Relaxed structures from a DFT study of Ti on In's site at the P core of the 30° Shockley partial in InP (F-43m)

They can include metastable forms and reference structures, such as a clean host or a free molecule. Learned potentials proposed many of the starting structures, and made any amorphous part.

The defect in the dipole's cell (In287P288Ti, charge +1, net moment 2 μB), relaxed in r2SCAN:
576
Lattice="22.3452 -20.4671 0.9988 21.172 20.4671 -0.9253 0 0 16.707" pbc="T T T"
P 13.007 9.78 -0.408
In 27.544 7.224 -0.251
P 27.513 9.778 -0.255
In 15.435 10.626 -0.279
In 29.907 10.646 -0.34
P 15.468 13.19 -0.256
P 17.892 6.382 -0.229
P 25.141 6.374 -0.193
In 20.311 7.224 -0.192
P 20.285 9.78 -0.208
In 22.699 10.628 -0.203
P 22.703 13.185 -0.165
In 17.893 14.039 -0.177
In 25.109 14.037 -0.199
In 25.212 3.82 -0.129
P 17.967 16.6 -0.087
P 25.137 16.592 -0.116
In 20.393 17.469 -0.062
In 15.792 0.42 0.015
In 22.936 0.414 0.029
In 27.996 -2.986 0.242
In 13.535 -3.025 0.301
P 30.53 -7.236 0.394
P 32.974 -3.75 0.377
In 11.173 -6.559 0.484
In 32.949 -6.336 0.486
P 11.216 -4.045 0.499
P 8.737 -7.281 0.623
In 6.354 -3.003 0.741
In 35.416 -2.947 0.839
P 6.425 -0.442 0.868
In 4.084 0.465 0.984
P 42.957 -0.439 1.091
In 40.564 0.428 1.151
P 4.416 3.001 1.241
P 35.631 -0.405 1.26
In 6.869 3.826 1.302
P 6.927 6.383 1.416
In 35.945 3.905 1.512
P 35.973 6.449 1.555
In 9.369 7.183 1.604
P 9.977 -0.634 1.668
P 11.9 2.916 1.715
P 33.537 3.139 1.706
In 31.143 7.292 1.703
P 31.131 9.835 1.731
In 11.797 10.661 1.662
In 14.308 3.825 1.842
P 14.247 6.381 1.762
P 28.761 6.391 1.831
In 16.671 7.228 1.849
P 16.655 9.786 1.82
In 26.31 10.627 1.841
In 28.815 3.835 1.896
P 21.523 6.374 1.904
In 23.933 7.222 1.896
P 23.903 9.778 1.883
In 19.076 10.632 1.878
P 19.095 13.191 1.914
P 26.305 13.181 1.876
In 21.51 14.045 1.932
P 31.291 -0.454 2.029
P 19.179 2.974 1.954
P 26.423 2.969 1.963
In 21.592 3.819 1.971
P 21.571 16.603 2.023
In 23.983 17.47 1.998
P 24.173 -0.443 2.115
In 12.254 0.401 2.121
In 19.324 0.424 2.124
In 26.57 0.416 2.082
In 21.943 -16.617 2.244
P 16.917 -0.428 2.164
P 19.532 -17.481 2.289
P 22.008 -14.06 2.332
In 24.425 -13.21 2.339
In 21.995 -6.391 2.34
P 21.928 -3.836 2.265
In 17.096 -2.98 2.298
In 24.34 -2.994 2.274
In 33.535 0.669 2.263
In 17.207 -13.183 2.394
P 24.446 -10.651 2.371
P 17.203 -10.631 2.426
In 19.613 -9.789 2.375
In 26.868 -9.81 2.416
P 19.584 -7.234 2.359
P 26.858 -7.249 2.387
In 14.75 -6.399 2.447
P 14.703 -3.842 2.409
P 29.236 -3.841 2.363
In 31.658 -2.973 2.409
In 29.28 -6.403 2.462
In 9.956 -3.103 2.487
P 31.733 -10.703 2.556
In 12.374 -9.811 2.565
P 12.354 -7.263 2.608
P 34.165 -7.228 2.6
In 7.532 -6.438 2.72
In 36.6 -6.409 2.821
P 7.556 -3.888 2.783
In 7.833 0.426 2.822
P 36.662 -3.845 2.908
In 39.111 -3.014 3.008
P 2.985 -0.437 3.091
In 0.593 0.435 3.15
P 39.373 -0.462 3.226
In 36.997 0.393 3.322
P 8.139 2.929 3.379
P 37.11 2.968 3.561
In 10.597 3.718 3.743
P 10.589 6.303 3.724
In 34.777 7.28 3.661
In 32.361 4.002 3.81
P 32.346 6.523 3.797
In 13.004 7.209 3.832
P 13.008 9.784 3.771
In 29.926 10.658 3.833
In 27.553 7.239 3.922
P 27.525 9.793 3.92
In 15.433 10.634 3.899
P 15.459 13.199 3.923
P 15.529 2.971 3.969
P 30.027 2.975 3.973
In 17.954 3.819 4.028
In 25.213 3.823 4.045
P 17.889 6.376 3.951
P 25.151 6.378 3.982
In 20.308 7.223 3.987
P 20.288 9.781 3.968
In 22.701 10.633 3.975
P 22.716 13.193 4.011
In 17.885 14.039 4.005
In 25.125 14.051 3.979
In 30.104 0.404 4.133
P 22.813 2.969 4.067
P 17.948 16.599 4.104
P 25.191 16.613 4.06
In 20.371 17.463 4.12
P 27.729 -0.456 4.209
P 20.571 -0.435 4.201
In 15.667 0.426 4.235
In 22.968 0.418 4.192
P 23.135 -17.474 4.33
In 25.558 -16.614 4.335
In 20.717 -2.986 4.347
In 18.333 -16.618 4.388
P 25.632 -14.057 4.43
In 20.802 -13.204 4.427
P 23.208 -7.242 4.437
In 18.377 -6.39 4.45
P 18.315 -3.836 4.38
P 25.564 -3.848 4.382
In 27.982 -3.001 4.425
P 13.232 -0.432 4.36
P 18.392 -14.057 4.47
In 28.059 -13.214 4.496
P 28.093 -10.651 4.515
P 20.814 -10.645 4.462
In 16.003 -9.79 4.526
In 23.229 -9.799 4.456
P 15.973 -7.24 4.52
In 25.627 -6.404 4.464
In 13.477 -2.982 4.48
P 13.602 -10.648 4.621
In 30.523 -9.811 4.624
P 30.533 -7.234 4.568
P 32.988 -3.746 4.552
In 11.115 -6.355 4.673
In 32.953 -6.334 4.661
P 11.06 -3.765 4.694
P 8.735 -7.257 4.799
In 6.434 -3 4.912
In 35.451 -2.989 5.004
P 6.736 -0.441 5.006
In 4.293 0.428 5.136
In 33.565 0.663 5.204
P 42.888 -0.443 5.282
P 35.811 -0.468 5.433
In 40.502 0.432 5.358
P 4.448 2.982 5.409
In 6.887 3.816 5.462
P 6.935 6.378 5.582
In 35.965 3.908 5.664
P 35.978 6.452 5.736
In 9.367 7.2 5.781
In 11.798 10.667 5.839
P 11.845 2.886 5.925
P 33.568 3.116 5.859
P 14.232 6.36 5.944
In 31.138 7.301 5.906
P 31.13 9.841 5.915
In 14.277 3.795 6.032
In 28.805 3.839 6.043
P 28.757 6.395 6.006
In 16.659 7.217 6.025
P 16.651 9.778 5.995
In 26.31 10.623 6.017
P 19.191 2.976 6.128
P 26.417 2.968 6.139
In 21.601 3.823 6.147
P 21.528 6.377 6.08
In 23.937 7.222 6.069
P 23.904 9.777 6.059
In 19.073 10.626 6.054
P 19.097 13.185 6.087
P 26.301 13.176 6.058
In 21.512 14.043 6.104
P 31.456 -0.395 6.2
P 21.576 16.602 6.189
In 23.986 17.477 6.157
P 16.971 -0.434 6.283
P 24.149 -0.445 6.308
In 19.364 0.427 6.27
In 26.54 0.416 6.288
In 21.931 -16.613 6.423
P 19.518 -17.478 6.468
P 22.003 -14.056 6.509
In 24.419 -13.199 6.515
P 24.448 -10.642 6.546
P 19.58 -7.232 6.544
In 21.992 -6.392 6.522
P 14.709 -3.851 6.542
P 21.923 -3.836 6.451
P 29.258 -3.822 6.536
In 17.101 -2.985 6.458
In 24.335 -2.996 6.456
In 17.211 -13.178 6.572
P 17.202 -10.626 6.613
In 19.613 -9.787 6.556
In 26.871 -9.801 6.595
P 26.866 -7.239 6.562
In 14.758 -6.404 6.608
In 29.291 -6.389 6.636
In 31.68 -2.93 6.579
In 12.111 0.404 6.564
P 31.732 -10.691 6.734
In 12.376 -9.818 6.702
P 12.361 -7.272 6.7
P 34.164 -7.223 6.779
In 7.529 -6.45 6.907
In 9.93 -3.099 6.923
In 36.598 -6.405 7.01
P 7.531 -3.903 7.001
P 36.649 -3.841 7.113
In 39.092 -2.994 7.197
P 3.006 -0.427 7.189
In 7.686 0.446 7.237
In 0.612 0.437 7.273
P 39.298 -0.438 7.44
In 36.91 0.468 7.569
P 8.092 2.966 7.579
P 9.94 -0.626 7.748
P 37.1 3.016 7.75
In 34.764 7.291 7.838
In 10.562 3.742 7.942
P 10.578 6.321 7.903
P 13.008 9.788 7.947
In 32.359 3.905 7.961
P 32.357 6.456 7.965
In 12.999 7.215 8.009
In 29.909 10.646 8.014
P 15.558 2.978 8.142
P 29.999 3.003 8.141
P 17.897 6.39 8.126
In 27.545 7.224 8.103
P 20.287 9.783 8.146
P 27.514 9.778 8.099
In 15.437 10.63 8.075
P 15.469 13.194 8.098
In 30.184 0.461 8.246
P 22.81 2.967 8.249
In 17.97 3.838 8.199
In 25.213 3.821 8.225
P 25.142 6.374 8.161
In 20.315 7.228 8.163
In 22.7 10.629 8.151
P 22.702 13.186 8.189
In 17.894 14.041 8.177
In 25.108 14.036 8.156
P 25.133 16.591 8.239
P 17.967 16.601 8.267
In 20.393 17.47 8.293
P 20.533 -0.431 8.398
P 27.796 -0.437 8.362
In 15.863 0.445 8.39
In 22.938 0.414 8.383
P 23.141 -17.475 8.496
In 25.564 -16.614 8.495
In 20.7 -2.982 8.527
P 13.525 -0.474 8.503
In 18.338 -16.611 8.573
P 18.395 -14.053 8.648
P 25.633 -14.057 8.596
In 20.805 -13.201 8.606
P 20.82 -10.644 8.638
In 23.235 -9.797 8.634
P 23.216 -7.239 8.612
In 18.363 -6.384 8.631
In 25.635 -6.397 8.639
P 18.293 -3.828 8.564
P 25.577 -3.839 8.556
In 27.995 -2.986 8.594
In 28.062 -13.222 8.665
P 28.093 -10.657 8.69
In 15.985 -9.781 8.707
P 15.951 -7.224 8.709
P 30.53 -7.232 8.746
P 32.975 -3.748 8.73
In 13.55 -3.028 8.657
P 13.576 -10.622 8.8
In 30.519 -9.808 8.802
In 11.178 -6.564 8.84
In 32.949 -6.334 8.84
P 11.229 -4.049 8.853
P 8.74 -7.282 8.976
In 6.35 -3.005 9.095
In 35.417 -2.946 9.193
P 6.399 -0.442 9.233
In 4.065 0.469 9.347
P 42.957 -0.438 9.447
In 40.563 0.428 9.505
P 35.631 -0.404 9.613
P 4.408 3.004 9.595
In 6.859 3.834 9.656
P 6.922 6.39 9.771
In 35.945 3.905 9.865
P 35.973 6.45 9.908
P 9.986 -0.635 9.992
In 9.36 7.205 9.963
In 11.797 10.665 10.017
P 11.896 2.921 10.074
P 33.537 3.139 10.059
P 14.247 6.385 10.114
In 31.144 7.294 10.058
P 31.133 9.837 10.086
In 14.303 3.829 10.196
P 28.762 6.391 10.185
In 16.671 7.23 10.203
P 16.656 9.788 10.174
P 23.905 9.78 10.237
In 19.077 10.633 10.232
In 26.312 10.629 10.194
P 26.308 13.184 10.229
P 19.183 2.977 10.309
P 26.425 2.969 10.317
In 21.595 3.823 10.326
In 28.815 3.835 10.25
P 21.525 6.377 10.259
In 23.935 7.225 10.25
P 19.095 13.192 10.269
In 21.511 14.045 10.287
P 31.29 -0.453 10.381
In 26.571 0.416 10.436
P 21.571 16.604 10.378
In 23.983 17.47 10.353
P 16.941 -0.421 10.546
P 24.175 -0.443 10.47
In 12.255 0.412 10.519
In 19.344 0.428 10.494
P 19.531 -17.481 10.642
In 21.942 -16.617 10.597
P 21.929 -3.836 10.619
In 24.341 -2.994 10.628
In 33.534 0.669 10.618
P 22.008 -14.059 10.685
In 17.208 -13.182 10.747
In 24.425 -13.21 10.692
P 24.447 -10.65 10.724
In 19.614 -9.789 10.728
P 19.585 -7.234 10.712
P 26.858 -7.248 10.74
In 21.996 -6.391 10.694
P 29.236 -3.84 10.716
In 17.101 -2.973 10.658
P 17.204 -10.63 10.779
In 26.868 -9.809 10.77
In 14.749 -6.383 10.812
In 29.28 -6.402 10.816
P 14.701 -3.822 10.784
In 9.966 -3.099 10.836
In 31.658 -2.972 10.763
P 31.729 -10.686 10.913
In 12.377 -9.81 10.921
P 12.358 -7.262 10.966
P 34.166 -7.224 10.955
In 7.536 -6.434 11.072
P 7.564 -3.884 11.132
In 36.601 -6.407 11.176
In 7.835 0.43 11.161
P 36.662 -3.844 11.262
In 39.111 -3.013 11.363
P 2.979 -0.437 11.455
In 0.589 0.436 11.509
P 39.373 -0.461 11.581
In 36.997 0.392 11.676
P 8.136 2.933 11.725
P 37.109 2.968 11.915
In 34.777 7.279 12.015
In 10.591 3.735 12.095
P 10.585 6.314 12.073
P 13.008 9.784 12.126
In 32.362 4.001 12.163
P 32.347 6.523 12.151
In 13.002 7.209 12.185
In 29.927 10.663 12.188
P 15.524 2.973 12.321
P 30.028 2.976 12.327
P 17.888 6.375 12.304
P 25.152 6.38 12.336
In 20.307 7.223 12.341
In 27.554 7.242 12.276
P 20.288 9.781 12.322
P 27.527 9.797 12.274
In 15.433 10.633 12.254
In 22.702 10.634 12.329
P 15.458 13.199 12.277
In 25.129 14.053 12.332
P 22.816 2.97 12.422
In 17.951 3.818 12.382
In 25.215 3.825 12.399
P 22.719 13.194 12.365
In 17.885 14.039 12.359
P 25.198 16.615 12.413
In 30.105 0.404 12.487
P 17.948 16.598 12.459
In 20.371 17.463 12.475
P 27.73 -0.456 12.562
P 20.582 -0.436 12.567
In 15.648 0.429 12.599
In 22.976 0.419 12.551
P 23.132 -17.474 12.684
In 18.333 -16.618 12.742
In 25.554 -16.612 12.691
P 18.319 -3.838 12.736
P 25.565 -3.848 12.736
In 20.72 -2.988 12.703
P 18.392 -14.058 12.823
P 25.63 -14.056 12.785
In 20.803 -13.204 12.78
P 20.815 -10.646 12.815
In 23.23 -9.8 12.81
P 23.209 -7.242 12.79
In 18.38 -6.391 12.804
In 25.628 -6.404 12.818
In 27.983 -3.001 12.779
P 13.182 -0.375 12.805
In 28.056 -13.213 12.853
P 28.092 -10.65 12.87
In 16.003 -9.79 12.879
P 15.976 -7.24 12.875
P 30.532 -7.23 12.924
P 32.988 -3.745 12.906
In 13.47 -2.945 12.856
P 13.603 -10.648 12.976
In 30.52 -9.806 12.984
In 11.117 -6.349 13.027
In 32.953 -6.333 13.016
P 11.063 -3.758 13.046
P 8.738 -7.251 13.152
In 6.442 -2.996 13.262
In 35.451 -2.988 13.358
P 6.753 -0.439 13.356
In 4.305 0.427 13.491
P 42.885 -0.444 13.64
In 33.566 0.662 13.554
In 40.5 0.432 13.714
P 35.812 -0.468 13.788
P 4.448 2.982 13.761
In 6.887 3.811 13.814
P 6.935 6.374 13.936
In 35.965 3.907 14.018
P 35.979 6.451 14.09
In 9.367 7.196 14.137
P 11.841 2.803 14.235
P 33.569 3.114 14.212
In 11.797 10.665 14.193
P 14.226 6.343 14.295
In 31.138 7.302 14.26
P 16.648 9.77 14.348
P 31.13 9.843 14.269
In 14.262 3.775 14.388
In 28.807 3.84 14.396
P 21.528 6.377 14.433
P 28.757 6.395 14.36
In 16.653 7.207 14.379
In 23.938 7.225 14.423
P 23.907 9.781 14.413
In 19.07 10.622 14.407
In 26.314 10.63 14.371
P 19.097 13.182 14.441
P 26.31 13.186 14.412
P 19.189 2.976 14.482
P 26.418 2.969 14.493
In 21.599 3.822 14.5
In 21.512 14.042 14.458
P 21.578 16.601 14.542
In 23.99 17.477 14.509
P 16.962 -0.438 14.637
P 31.458 -0.395 14.554
In 19.355 0.426 14.626
In 26.544 0.416 14.643
P 24.155 -0.445 14.665
P 19.518 -17.478 14.822
In 21.93 -16.613 14.778
P 21.926 -3.838 14.805
In 17.099 -2.988 14.811
In 24.338 -2.996 14.81
P 22.003 -14.056 14.863
In 17.212 -13.181 14.924
In 24.418 -13.199 14.871
P 24.447 -10.642 14.901
In 19.614 -9.789 14.909
P 19.582 -7.234 14.897
P 26.866 -7.239 14.917
In 21.995 -6.393 14.876
P 14.707 -3.85 14.899
P 29.258 -3.822 14.89
In 31.68 -2.93 14.933
Ti 12.035 0.424 14.894
P 17.204 -10.629 14.964
In 26.87 -9.801 14.95
In 14.757 -6.404 14.96
In 29.29 -6.388 14.993
P 31.731 -10.694 15.089
In 12.376 -9.817 15.056
P 12.36 -7.27 15.054
P 34.163 -7.225 15.133
In 7.539 -6.433 15.261
In 9.947 -3.056 15.269
In 36.597 -6.406 15.364
P 7.55 -3.881 15.354
P 36.648 -3.842 15.467
P 3.012 -0.428 15.541
In 39.091 -2.995 15.55
In 0.617 0.437 15.626
In 7.74 0.426 15.582
P 39.296 -0.438 15.795
In 36.909 0.468 15.923
P 8.096 2.955 15.927
P 10.047 -0.575 16.118
P 37.1 3.016 16.104
P 10.587 6.289 16.245
In 34.763 7.29 16.191
In 10.575 3.7 16.275
In 32.36 3.904 16.314
P 32.357 6.455 16.318
In 12.999 7.206 16.36
P 15.548 2.964 16.494
P 29.999 3.003 16.495
In 30.187 0.461 16.6
P 22.809 2.966 16.601
In 17.96 3.828 16.551
P 13.424 -0.478 16.719
P 20.532 -0.433 16.748
P 27.798 -0.437 16.718
P 23.143 -17.475 16.85
In 25.567 -16.615 16.85
In 18.338 -16.611 16.927
P 18.294 -3.831 16.915
P 25.578 -3.839 16.911
In 20.701 -2.985 16.879
P 18.395 -14.054 17.002
P 25.634 -14.058 16.951
In 20.805 -13.202 16.96
In 28.064 -13.226 17.019
P 28.093 -10.66 17.044
P 20.82 -10.644 16.993
In 23.234 -9.797 16.989
P 23.216 -7.24 16.967
In 18.364 -6.387 16.983
In 25.634 -6.397 16.993
In 15.987 -9.788 17.057
P 15.955 -7.232 17.054
P 13.576 -10.623 17.153
In 30.52 -9.812 17.158
